Relaxed structures from a DFT study of an O vacancy near the interface of amorphous La2O3 on amorphous HfO2

They can include metastable forms and reference structures, such as a clean host or a free molecule. Learned potentials proposed many of the starting structures, and made any amorphous part.

A periodic cell (Hf40La36O133, charge -2), relaxed in r2SCAN:
209
Lattice="11 0 0 0 11 0 0 0 24.8596" pbc="T T T"
La 2.137 9.194 0.178
O 8.29 2.162 0.333
La 1.249 4.725 0.279
O 4.298 6.147 0.288
Hf 9.663 7.171 0.376
La 7.483 10.6 0.846
O 0.587 7.401 0.864
O 0.767 10.843 0.876
La 4.376 1.858 1.071
La 7.631 4.312 1.45
O 8.855 8.594 1.441
O 0.313 3.064 1.49
O 9.471 5.723 1.795
O 5.912 8.122 1.817
O 2.911 8.384 2.174
O 6.108 0.75 2.336
O 3.766 3.756 2.377
La 4.115 6 2.824
La 0.813 0.792 2.974
O 6.439 5.569 3.119
La 4.638 9.751 3.105
O 3.282 0.776 3.172
La 0.83 7.927 3.323
La 7.751 7.636 3.392
O 9.607 0.179 3.522
O 8.261 3.423 3.532
La 10.642 4.265 3.672
O 1.62 5.846 3.817
La 7.648 1.209 4.053
O 1.032 2.588 4.538
La 3.532 2.753 4.516
O 9.779 7.828 4.503
O 6.7 9.405 4.506
O 1.149 9.992 4.475
O 3.931 8.213 5.042
O 4.329 4.924 5.072
O 5.84 2.251 5.321
La 6.671 4.486 5.259
La 9.941 10.048 5.684
O 7.375 6.626 5.849
O 10.025 4.343 5.877
La 2.733 10.425 6.186
O 8.581 0.921 6.291
La 2.667 6.378 6.3
O 0.738 7.653 6.53
La 5.763 8.256 6.505
La 9.663 6.544 6.623
O 2.866 1.916 6.74
La 0.512 2.586 6.883
O 5.125 10.453 7.147
O 0.652 10.847 7.181
La 6.625 1.217 7.433
O 1.666 4.543 7.652
O 9.14 8.812 7.665
O 4.346 5.803 7.918
O 3.11 8.696 7.877
O 6.474 3.492 8.041
La 3.928 3.481 8.247
La 0.711 8.847 8.534
O 9.614 6.032 8.958
O 5.956 8.093 9.126
O 0.465 2.376 9.312
La 4.407 9.967 9.391
O 7.412 0.206 9.553
O 4.476 1.374 9.568
La 7.681 4.851 9.553
La 8.097 8.892 9.681
La 0.585 4.936 9.876
La 3.994 6.63 9.973
O 1.713 7.087 10.027
O 2.124 10.324 10.026
La 9.69 0.987 10.177
O 2.873 4.025 10.366
O 10.268 9.631 10.411
O 9.035 3.343 10.536
La 2.137 1.456 10.671
O 5.854 4.146 11.12
La 6.136 1.822 11.279
O 3.923 8.601 11.576
O 7.845 5.95 11.745
La 1.313 8.863 11.77
O 8.347 1.179 12.136
O 0.09 1.377 12.202
O 7.627 9.548 12.324
O 3.841 1.665 12.362
O 0.91 4.658 12.406
O 4.393 5.914 12.357
O 10.785 7.109 12.351
La 9.588 3.265 12.85
La 3.129 3.929 12.772
Hf 6.347 5.178 12.829
La 8.667 7.684 13.081
O 2.025 10.734 13.227
O 7.168 3.323 13.322
Hf 4.221 7.722 13.338
O 6.009 0.782 13.589
O 2.213 7.494 13.587
Hf 8.012 10.974 13.626
O 6.22 7.223 13.663
Hf 0.724 6.169 13.811
Hf 3.859 0.391 13.997
Hf 0.404 0.605 14.117
O 9.861 9.9 14.117
O 4.406 9.463 14.423
O 9.559 1.535 14.516
O 5.202 4.392 14.472
O 1.315 2.301 14.633
O 10.574 4.566 14.716
O 7.877 5.844 14.783
Hf 6.261 2.479 14.942
O 2.369 5.034 14.881
O 10.295 7.251 15.006
O 4.175 2.012 15.067
O 7.62 9.017 15.411
O 4.449 7.085 15.479
O 7.463 0.807 15.662
Hf 6.558 7.146 15.743
O 2.71 10.885 15.904
O 8.055 3.368 16.022
Hf 1.109 3.728 15.993
Hf 9.687 8.934 16.049
Hf 4.11 4.899 16.123
Hf 9.36 5.463 16.122
O 10.978 0.063 16.186
Hf 3.95 9.126 16.42
O 5.119 0.039 16.479
Hf 9.271 1.46 16.603
O 5.449 3.03 16.863
O 2.899 3.43 16.874
O 0.371 5.678 16.874
O 8.615 7.213 16.98
Hf 6.826 10.284 17.054
Hf 3.757 1.522 17.197
O 10.669 2.882 17.172
O 5.919 5.588 17.163
O 2.232 8.387 17.186
O 5.756 8.474 17.221
O 8.833 10.486 17.417
O 3.318 6.05 17.61
Hf 1.434 10.348 17.552
O 10.833 8.914 17.689
Hf 7.103 3.698 17.839
O 8.761 4.911 18.024
O 1.824 1.375 18.057
O 7.963 1.877 18.182
Hf 1.398 6.637 18.293
O 3.488 10.347 18.271
O 1.394 4.525 18.975
Hf 4.815 6.293 18.953
O 6.242 10.361 18.988
O 4.614 1.708 19.127
Hf 0.552 2.65 19.179
Hf 8.847 6.501 19.232
O 8.472 8.491 19.169
O 10.116 1.015 19.333
Hf 9.832 9.987 19.349
O 6.82 6.538 19.54
O 0.928 10.22 19.544
O 10.826 6.995 19.655
O 7.02 3.478 19.826
O 4.452 4.589 19.817
O 2.689 6.655 20.03
Hf 4.469 10.806 20.008
O 4.782 7.963 20.102
Hf 6.708 8.669 20.144
Hf 8.45 1.934 20.322
O 9.937 3.381 20.277
O 1.721 2.646 20.813
Hf 5.267 2.853 20.779
Hf 2.425 4.698 20.801
O 3.128 9.671 21.148
O 9.035 5.843 21.299
O 10.264 9.202 21.267
O 0.634 5.239 21.485
Hf 1.196 9.957 21.481
O 5.746 9.971 21.459
O 4.137 1.096 21.639
O 6.757 1.678 21.555
Hf 3.599 7.63 21.829
O 7.544 7.868 21.762
Hf 10.792 7.043 21.939
O 3.741 3.534 21.999
Hf 10.109 4.069 22.279
O 6.158 4.206 22.31
O 9.099 2.224 22.362
O 1.496 8.122 22.396
O 1.038 0.504 22.619
O 2.969 5.834 22.555
Hf 7.347 5.963 22.605
Hf 8.47 9.517 22.567
O 5.373 6.633 22.731
Hf 2.486 2.037 22.784
Hf 4.951 10.625 23.259
O 0.637 3.155 23.355
O 9.64 8.057 23.363
Hf 7.269 2.566 23.452
O 8.425 4.393 23.484
O 4.02 8.705 23.527
Hf 4.517 4.766 23.618
O 10.62 5.769 23.662
O 6.721 9.332 23.821
O 9.011 10.794 23.901
O 3.278 0.611 24.037
O 6.072 1.016 24.127
O 3.077 3.386 24.354
La 10.496 1.408 24.548
O 7.389 6.632 24.525
Hf 5.578 7.795 24.744
O 5.865 3.636 24.766

A periodic cell (Hf40La36O133, charge +2), relaxed in HSE06:
209
Lattice="11 0 0 0 11 0 0 0 24.8596" pbc="T T T"
La 1.982 9.098 0.162
O 4.444 6.116 0.308
O 8.326 2.188 0.354
La 1.288 4.599 0.41
Hf 9.718 7.015 0.421
O 0.612 7.301 0.937
O 0.739 10.777 0.877
La 7.641 10.514 1.026
La 4.388 1.927 1.119
O 8.847 8.435 1.433
O 0.354 2.941 1.508
La 7.585 4.314 1.509
O 5.902 8.543 1.613
O 9.534 5.533 1.744
O 2.904 8.507 2.095
O 6.025 0.602 2.26
O 3.642 3.789 2.328
La 4.027 5.963 2.859
La 0.75 0.752 2.976
O 3.26 0.818 3.105
O 6.362 5.68 3.055
La 4.557 9.763 3.244
O 9.435 0.144 3.316
La 0.823 7.929 3.421
La 7.676 7.674 3.455
O 8.154 3.469 3.578
La 10.614 4.234 3.724
O 1.577 5.83 3.812
La 7.566 1.252 4.03
O 0.97 2.532 4.535
La 3.448 2.74 4.526
O 9.724 7.852 4.468
O 6.56 9.357 4.505
O 1.082 10.014 4.485
O 4.264 4.917 5.018
O 3.825 8.222 5.02
O 5.751 2.265 5.257
La 6.563 4.511 5.302
La 9.867 10.065 5.691
O 7.311 6.654 5.812
O 10.073 4.371 5.886
O 8.435 0.863 6.172
La 2.646 10.438 6.242
La 2.587 6.371 6.317
O 0.677 7.645 6.498
La 9.598 6.562 6.615
La 5.647 8.224 6.551
O 2.841 1.938 6.732
La 0.525 2.618 6.906
O 5.061 10.456 7.123
O 0.567 10.857 7.172
La 6.538 1.233 7.398
O 9.139 8.825 7.641
O 1.693 4.544 7.653
O 6.463 3.546 7.928
O 4.321 5.861 7.866
O 3.05 8.717 7.86
La 3.912 3.526 8.249
La 0.637 8.848 8.528
O 9.601 5.979 8.911
O 5.906 8.154 9.098
O 0.468 2.397 9.297
La 4.349 9.991 9.369
O 7.404 0.28 9.502
O 4.459 1.393 9.543
La 7.705 4.819 9.541
La 8.044 9.008 9.645
La 0.57 4.944 9.857
La 3.949 6.674 9.933
O 1.679 7.106 10.005
O 2.084 10.343 10.008
La 9.701 1.024 10.165
O 2.863 4.054 10.343
O 10.231 9.652 10.366
O 9.062 3.352 10.524
La 2.131 1.472 10.635
O 5.852 4.129 11.073
La 6.109 1.814 11.257
O 3.914 8.622 11.551
La 1.306 8.87 11.739
O 7.906 5.845 11.821
O 8.335 1.193 12.099
O 0.088 1.416 12.165
O 4.392 5.929 12.302
O 7.619 9.514 12.303
O 3.815 1.69 12.353
O 0.896 4.684 12.387
O 10.771 7.157 12.373
La 3.111 3.961 12.705
La 9.547 3.315 12.825
Hf 6.315 5.138 12.775
La 8.652 7.661 13.095
O 2.009 10.716 13.238
O 7.149 3.315 13.308
Hf 4.23 7.733 13.296
O 2.237 7.489 13.536
O 6.001 0.78 13.551
Hf 7.997 10.974 13.559
O 6.223 7.169 13.659
Hf 0.746 6.186 13.773
Hf 3.844 0.389 13.955
Hf 0.373 0.629 14.038
O 9.836 9.936 14.069
O 4.43 9.469 14.416
O 9.563 1.582 14.485
O 5.197 4.376 14.464
O 1.335 2.28 14.611
O 10.59 4.621 14.745
Hf 6.264 2.452 14.922
O 2.377 5.021 14.862
O 7.937 5.921 14.947
O 10.364 7.32 15.037
O 4.208 1.951 15.092
O 4.438 7.089 15.47
O 7.685 8.942 15.478
O 7.482 0.721 15.631
Hf 6.512 7.134 15.723
Hf 1.11 3.701 15.946
O 2.778 10.88 15.934
O 8.01 3.254 15.996
Hf 9.768 9.041 16.008
O -0.001 0.013 16.132
Hf 4.09 4.89 16.09
Hf 9.507 5.657 16.173
Hf 3.995 9.126 16.411
Hf 9.249 1.506 16.538
O 5.173 0.012 16.567
O 5.447 3.034 16.864
O 2.895 3.419 16.85
O 0.476 5.687 16.936
Hf 6.878 10.235 17.057
Hf 3.808 1.537 17.183
O 10.716 2.829 17.198
O 5.919 5.592 17.176
O 8.884 7.345 17.184
O 2.291 8.388 17.224
O 5.778 8.448 17.237
O 8.883 10.516 17.446
Hf 1.518 10.381 17.522
O 3.349 6.037 17.639
O 10.922 8.988 17.691
Hf 7.127 3.741 17.764
O 8.773 4.974 17.985
O 1.862 1.367 18.093
O 8.026 1.942 18.198
Hf 1.492 6.676 18.315
O 3.531 10.336 18.308
O 1.449 4.489 19.032
Hf 4.842 6.259 18.953
O 6.354 10.307 19.048
O 4.665 1.694 19.155
Hf 0.617 2.659 19.193
Hf 8.917 6.574 19.2
Hf 9.965 9.958 19.224
O 8.505 8.602 19.391
O 10.027 0.96 19.532
O 6.87 6.56 19.561
O 0.995 10.211 19.55
O 10.88 7.101 19.731
O 7.029 3.58 19.786
O 4.468 4.571 19.832
Hf 4.532 10.811 19.972
O 2.719 6.641 20.087
O 4.762 7.935 20.119
Hf 6.662 8.575 20.199
Hf 8.486 2.146 20.271
O 9.984 3.468 20.284
Hf 5.327 2.866 20.778
Hf 2.49 4.669 20.821
O 1.742 2.605 20.868
O 3.192 9.724 21.247
O 9.099 5.888 21.313
O 10.081 9.63 21.325
O 5.858 9.974 21.447
O 6.867 1.681 21.486
O 0.687 5.173 21.513
Hf 1.203 10.002 21.493
O 4.242 1.081 21.686
O 7.571 7.898 21.834
Hf 3.61 7.651 21.875
O 3.778 3.509 22.007
Hf 10.876 6.908 21.953
Hf 10.186 4 22.342
O 6.173 4.186 22.306
O 9.168 2.182 22.372
O 1.477 8.166 22.366
Hf 7.387 5.896 22.533
O 3.001 5.851 22.588
O 1.153 0.47 22.722
O 5.404 6.637 22.7
Hf 2.551 2.009 22.829
Hf 8.59 9.381 22.793
Hf 5.009 10.67 23.158
O 0.704 3.105 23.417
O 8.446 4.362 23.419
O 9.814 8.028 23.424
Hf 7.324 2.52 23.5
Hf 4.55 4.747 23.622
O 10.669 5.691 23.682
O 4.123 8.763 23.673
O 6.714 9.377 23.915
O 9.04 10.748 24.044
O 3.418 0.574 24.146
O 6.123 0.954 24.139
O 3.129 3.367 24.361
O 7.451 6.584 24.461
La 10.532 1.391 24.591
Hf 5.704 7.694 24.7
O 5.899 3.599 24.758

A periodic cell (Hf40La36O133, charge +1, net moment 1 μB), relaxed in HSE06:
209
Lattice="11 0 0 0 11 0 0 0 24.8596" pbc="T T T"
La 1.974 9.156 0.135
La 1.234 4.671 0.332
O 4.431 6.128 0.327
O 8.307 2.18 0.363
Hf 9.69 7.088 0.391
O 0.593 7.369 0.906
La 7.623 10.54 0.949
O 0.71 10.827 0.868
La 4.405 1.931 1.114
O 8.845 8.5 1.446
O 0.347 3.001 1.49
La 7.6 4.344 1.487
O 5.902 8.555 1.613
O 9.531 5.591 1.726
O 2.892 8.57 2.075
O 6.044 0.592 2.263
O 3.789 3.766 2.382
La 4.05 5.961 2.864
La 0.784 0.775 2.971
O 3.28 0.826 3.116
O 6.394 5.703 3.064
La 4.572 9.771 3.238
O 9.508 0.175 3.411
La 7.701 7.698 3.442
La 0.836 7.946 3.382
O 8.173 3.478 3.556
La 10.64 4.252 3.689
O 1.606 5.842 3.747
La 7.596 1.256 4.015
O 1.009 2.563 4.524
La 3.492 2.744 4.537
O 9.748 7.859 4.464
O 6.585 9.368 4.517
O 1.116 10.018 4.477
O 4.289 4.931 5.038
O 3.859 8.211 5.01
O 5.794 2.271 5.263
La 6.598 4.522 5.272
La 9.892 10.076 5.68
O 7.333 6.657 5.817
O 10.091 4.379 5.861
O 8.449 0.869 6.176
La 2.664 10.446 6.236
La 2.619 6.385 6.332
O 0.697 7.635 6.507
La 5.678 8.237 6.54
La 9.619 6.563 6.612
O 2.861 1.935 6.74
La 0.543 2.633 6.893
O 5.076 10.46 7.124
O 0.591 10.858 7.168
La 6.561 1.236 7.397
O 1.706 4.542 7.649
O 9.154 8.821 7.648
O 3.061 8.716 7.846
O 4.325 5.852 7.892
O 6.471 3.533 7.965
La 3.925 3.519 8.263
La 0.65 8.851 8.526
O 9.616 5.963 8.905
O 5.919 8.155 9.097
O 0.481 2.39 9.293
La 4.358 9.983 9.366
O 7.422 0.275 9.501
O 4.46 1.381 9.559
La 7.716 4.818 9.557
La 8.058 9.004 9.65
La 0.578 4.934 9.868
La 3.964 6.664 9.955
O 1.693 7.101 10.005
O 2.097 10.333 10.009
La 9.707 1.025 10.171
O 2.873 4.045 10.352
O 10.246 9.652 10.366
O 9.095 3.363 10.536
La 2.136 1.461 10.648
O 5.867 4.119 11.096
La 6.108 1.809 11.272
O 3.921 8.608 11.557
La 1.315 8.858 11.744
O 7.889 5.875 11.8
O 8.334 1.191 12.101
O 0.088 1.396 12.173
O 4.404 5.919 12.315
O 7.63 9.52 12.301
O 3.814 1.683 12.363
O 0.907 4.679 12.39
O 10.777 7.149 12.373
La 3.121 3.954 12.727
La 9.564 3.291 12.84
Hf 6.333 5.143 12.798
La 8.657 7.667 13.099
O 2.01 10.709 13.235
O 7.162 3.311 13.321
Hf 4.235 7.724 13.31
O 2.238 7.478 13.542
O 5.999 0.775 13.559
Hf 8.004 10.974 13.571
O 6.226 7.179 13.667
Hf 0.743 6.178 13.784
Hf 3.842 0.383 13.973
Hf 0.376 0.607 14.059
O 9.834 9.916 14.085
O 4.412 9.459 14.424
O 9.556 1.552 14.486
O 5.199 4.37 14.471
O 1.322 2.271 14.615
O 10.587 4.598 14.729
Hf 6.264 2.451 14.934
O 2.377 5.014 14.868
O 7.919 5.884 14.896
O 10.347 7.295 15.036
O 4.197 1.959 15.092
O 4.444 7.072 15.471
O 7.668 8.947 15.464
O 7.473 0.726 15.634
Hf 6.524 7.121 15.738
O 2.753 10.876 15.934
O 8.014 3.247 16.01
Hf 1.108 3.696 15.955
Hf 9.742 9.009 16.035
O 10.984 0.008 16.142
Hf 4.099 4.885 16.108
Hf 9.471 5.603 16.15
Hf 3.969 9.113 16.419
O 5.15 0.008 16.545
Hf 9.25 1.478 16.556
O 5.447 3.021 16.871
O 2.892 3.416 16.859
O 0.449 5.662 16.917
Hf 6.859 10.235 17.047
O 8.806 7.292 17.122
Hf 3.788 1.524 17.184
O 10.71 2.822 17.193
O 5.924 5.577 17.181
O 2.249 8.379 17.205
O 5.764 8.442 17.229
Hf 1.482 10.361 17.538
O 8.857 10.508 17.453
O 3.355 6.035 17.643
O 10.866 8.993 17.723
Hf 7.128 3.7 17.797
O 8.764 4.935 17.975
O 1.855 1.361 18.092
O 8.035 1.907 18.213
Hf 1.471 6.619 18.323
O 3.513 10.314 18.299
O 1.438 4.503 19.034
Hf 4.847 6.262 18.972
O 6.307 10.31 19.018
O 4.646 1.688 19.155
Hf 0.594 2.64 19.199
Hf 8.902 6.53 19.192
O 8.51 8.527 19.309
Hf 9.925 9.961 19.303
O 10.112 0.982 19.517
O 6.865 6.544 19.571
O 0.99 10.214 19.557
O 10.868 7.032 19.682
O 7.027 3.513 19.811
O 4.463 4.574 19.851
Hf 4.513 10.8 19.964
O 2.731 6.646 20.092
O 4.795 7.93 20.14
Hf 6.701 8.612 20.183
Hf 8.478 2.04 20.317
O 9.954 3.437 20.278
Hf 5.301 2.861 20.786
Hf 2.459 4.685 20.84
O 1.728 2.627 20.87
O 3.2 9.693 21.235
O 9.076 5.881 21.309
O 10.254 9.313 21.308
O 5.811 9.979 21.438
O 0.667 5.243 21.513
Hf 1.236 9.981 21.489
O 6.81 1.69 21.554
O 4.191 1.078 21.678
O 7.541 7.889 21.838
Hf 10.825 7.021 21.938
Hf 3.62 7.645 21.879
O 3.762 3.511 22.026
Hf 10.156 4.059 22.299
O 6.158 4.204 22.314
O 9.146 2.216 22.377
O 1.52 8.147 22.404
Hf 7.375 5.913 22.549
O 3.001 5.844 22.605
O 1.126 0.472 22.703
O 5.392 6.642 22.733
Hf 8.528 9.469 22.667
Hf 2.525 2.019 22.832
Hf 4.994 10.684 23.145
O 0.678 3.143 23.386
O 8.436 4.377 23.44
O 9.72 8.062 23.404
Hf 7.302 2.54 23.495
Hf 4.535 4.754 23.631
O 10.639 5.751 23.669
O 4.119 8.783 23.679
O 6.702 9.394 23.894
O 9.027 10.788 23.957
O 3.392 0.576 24.142
O 6.094 0.966 24.16
O 3.104 3.38 24.383
O 7.43 6.591 24.491
La 10.509 1.43 24.567
Hf 5.689 7.708 24.701
O 5.892 3.609 24.766

A periodic cell (Hf40La36O133), relaxed in HSE06:
209
Lattice="11 0 0 0 11 0 0 0 24.8596" pbc="T T T"
La 1.978 9.176 0.112
La 1.211 4.684 0.299
O 4.43 6.142 0.324
O 8.3 2.183 0.368
Hf 9.684 7.12 0.362
O 0.592 7.393 0.884
La 7.609 10.544 0.909
O 0.711 10.839 0.872
La 4.411 1.937 1.103
O 8.854 8.524 1.448
O 0.337 3.017 1.493
La 7.618 4.355 1.464
O 5.909 8.562 1.602
O 9.533 5.622 1.718
O 2.893 8.586 2.065
O 6.047 0.591 2.269
O 3.817 3.764 2.395
La 4.053 5.962 2.848
La 0.799 0.784 2.971
O 3.288 0.825 3.135
O 6.404 5.71 3.057
La 4.582 9.773 3.228
La 0.829 7.954 3.342
O 9.539 0.192 3.447
La 7.716 7.705 3.424
O 8.18 3.483 3.541
La 10.652 4.26 3.675
O 1.61 5.856 3.721
La 7.607 1.257 4.005
O 1.028 2.578 4.524
La 3.51 2.748 4.542
O 9.757 7.862 4.463
O 6.601 9.37 4.514
O 1.124 10.01 4.471
O 4.298 4.944 5.033
O 3.877 8.221 5.015
La 6.611 4.534 5.238
O 5.815 2.282 5.266
La 9.902 10.076 5.676
O 7.341 6.657 5.813
O 10.095 4.378 5.852
O 8.453 0.867 6.175
La 2.673 10.446 6.226
La 2.633 6.392 6.339
O 0.702 7.621 6.525
La 5.699 8.248 6.532
La 9.627 6.559 6.615
O 2.872 1.934 6.74
La 0.555 2.637 6.894
O 5.085 10.465 7.125
O 0.601 10.854 7.162
La 6.575 1.238 7.401
O 1.712 4.537 7.648
O 9.154 8.816 7.653
O 3.057 8.727 7.838
O 4.322 5.845 7.906
O 6.467 3.515 8.01
La 3.928 3.511 8.28
La 0.655 8.853 8.53
O 9.629 5.949 8.902
O 5.923 8.161 9.092
O 0.499 2.379 9.301
La 4.356 9.978 9.365
O 7.442 0.277 9.503
O 4.455 1.37 9.579
La 7.726 4.815 9.578
La 8.06 9.004 9.659
La 0.581 4.926 9.886
La 3.971 6.648 9.976
O 1.702 7.098 10.009
O 2.1 10.329 10.019
La 9.715 1.024 10.191
O 2.886 4.055 10.365
O 10.25 9.651 10.368
O 9.135 3.381 10.556
La 2.14 1.45 10.682
O 5.887 4.111 11.125
La 6.11 1.81 11.293
O 3.923 8.594 11.56
O 7.864 5.926 11.767
La 1.325 8.852 11.755
O 8.336 1.196 12.115
O 0.09 1.38 12.193
O 4.42 5.913 12.33
O 7.648 9.539 12.303
O 3.825 1.687 12.378
O 0.918 4.675 12.401
O 10.785 7.141 12.371
La 3.134 3.956 12.755
Hf 6.357 5.158 12.826
La 9.589 3.268 12.866
La 8.665 7.679 13.097
O 2.022 10.72 13.225
O 7.181 3.318 13.341
Hf 4.24 7.718 13.325
O 6.006 0.777 13.574
O 2.236 7.476 13.553
Hf 8.018 10.979 13.596
O 6.231 7.201 13.673
Hf 0.737 6.177 13.802
Hf 3.851 0.386 13.995
Hf 0.393 0.592 14.096
O 9.848 9.9 14.106
O 4.399 9.455 14.422
O 9.559 1.526 14.502
O 5.202 4.378 14.479
O 1.318 2.276 14.627
O 10.591 4.578 14.724
O 7.902 5.853 14.835
Hf 6.27 2.466 14.949
O 2.378 5.023 14.88
O 10.32 7.261 15.029
O 4.192 1.981 15.091
O 7.649 8.973 15.44
O 4.453 7.065 15.474
O 7.469 0.762 15.646
Hf 6.551 7.126 15.749
O 2.727 10.876 15.922
O 8.043 3.292 16.03
Hf 1.116 3.704 15.972
Hf 4.113 4.899 16.127
Hf 9.418 5.522 16.135
Hf 9.718 8.97 16.057
O 10.979 0.022 16.165
Hf 3.953 9.111 16.42
O 5.127 0.013 16.509
Hf 9.264 1.461 16.589
O 5.459 3.02 16.878
O 2.902 3.426 16.869
O 0.411 5.661 16.909
O 8.699 7.233 17.048
Hf 6.841 10.253 17.036
Hf 3.771 1.522 17.184
O 10.703 2.845 17.187
O 5.933 5.58 17.192
O 2.232 8.375 17.191
O 5.758 8.451 17.214
O 8.839 10.493 17.435
Hf 1.449 10.344 17.553
O 3.36 6.047 17.652
O 10.84 8.958 17.722
Hf 7.131 3.674 17.838
O 8.765 4.909 18.001
O 1.85 1.362 18.077
O 8.012 1.874 18.21
Hf 1.449 6.606 18.318
O 3.494 10.307 18.28
O 1.437 4.516 19.026
Hf 4.859 6.277 18.985
O 6.254 10.318 18.982
O 4.623 1.686 19.152
Hf 0.58 2.635 19.196
Hf 8.894 6.513 19.194
O 8.51 8.491 19.22
O 10.149 1.01 19.409
Hf 9.864 9.992 19.361
O 6.872 6.532 19.604
O 0.964 10.225 19.562
O 10.866 6.99 19.673
O 7.025 3.446 19.838
O 4.472 4.581 19.858
Hf 4.488 10.789 19.957
O 2.736 6.656 20.094
O 4.825 7.942 20.147
Hf 6.749 8.665 20.168
O 9.95 3.377 20.295
Hf 8.469 1.92 20.35
Hf 5.286 2.848 20.79
Hf 2.455 4.69 20.835
O 1.731 2.63 20.86
O 3.182 9.669 21.205
O 9.076 5.866 21.303
O 10.305 9.215 21.294
O 5.774 9.99 21.427
O 0.667 5.235 21.52
Hf 1.236 9.962 21.484
O 6.761 1.676 21.609
O 4.152 1.072 21.671
O 7.554 7.901 21.835
Hf 10.823 7.033 21.937
Hf 3.629 7.65 21.864
O 3.752 3.511 22.031
Hf 10.134 4.056 22.275
O 6.147 4.214 22.318
O 9.122 2.21 22.39
O 1.538 8.134 22.42
Hf 7.371 5.928 22.535
O 3.008 5.845 22.6
Hf 8.533 9.52 22.584
O 1.116 0.46 22.696
O 5.394 6.652 22.735
Hf 2.51 2.019 22.825
Hf 4.999 10.698 23.136
O 0.66 3.137 23.376
O 8.424 4.383 23.438
O 9.719 8.076 23.385
Hf 7.285 2.552 23.491
Hf 4.528 4.762 23.626
O 10.627 5.753 23.669
O 4.117 8.8 23.67
O 6.686 9.416 23.873
O 9.032 10.788 23.938
O 3.383 0.581 24.142
O 6.077 0.979 24.19
O 3.092 3.387 24.385
O 7.433 6.606 24.484
La 10.495 1.431 24.56
Hf 5.691 7.723 24.681
O 5.884 3.621 24.775
